Computed values

r2SCAN with HSE06 band edges gives an Ag atom occupying a Ti lattice site in rhombohedral BaTiO₃ (remark: less sure for a partly filled d or f shell; a charge may not be stable; the host's gap is unsure) a (+1/0) donor level above the valence band of 1.01 eV, a (+1/0) donor level below the conduction band of 2.95 eV, a (0/-1) acceptor level above the valence band of 1.07 eV and a (0/-1) acceptor level below the conduction band of 2.89 eV.

PBEsol predicts that the band of the bend of OH bonded to Hf and Si (mixed with the Si-O stretch of OH bonded to Si; bend of OH bonded to Si; 2 modes per cell) at the reacting site before the step Hf-O-H* + SiH3(NiPr2) → Hf-O-SiH3* + HNiPr2 (earlier: HfCl4 binds at O-H and loses Cl as HCl, then H2O replaces the grafted group's Cl with OH, releasing HCl (three times)) on α-cristobalite SiO2(101) with 4.9 single silanols per nm² (1.6 nm² cell) (remark: such values missed their lab check in r2SCAN+rVV10) has a mean harmonic wavenumber weighted by IR intensity of 973 cm^-1.

r2SCAN on r2SCAN+rVV10 geometries gives intact adsorbed EtSH on a-Ta₂O₅ (4.7 OH/nm²) (coverage 0.79 per nm²) (remark: one small patch, and a learned potential made the glass; the surface is metastable, as it has a lower form) an adsorbate-induced vacuum level shift relative to the adsorbate-free surface of -0.29 eV.

transition-state theory on r2SCAN+rVV10 with PBEsol's prefactor gives one Co adatom on strained Rh(111) (ε_xx = ε_yy = +3%) (remark: not checked against measurements; the slab's magnetism may be an artefact; only a scale, as the barrier is under 3 kT) a single-path hopping rate in the most favorable direction at 400 °C of 2.3e+11 s⁻¹.